Computed values

crystal  space group  system  functional  remark  result
Ca2MnPd9  P4/mmm  neutral Pd-on-Ca antisite, 24-atom cell, from the pure elements  SCAN+rVV10  doubtful: it includes the strain energy of another functional's geometry  defect formation energy 2.09 eV
ZnWO$_4$ (zinc tungstate)  #13  Si substitutional on W (SiW), 1 in 4  DD-r2SCANH  doubtful  calculated widest gap near the Fermi level 3.257 eV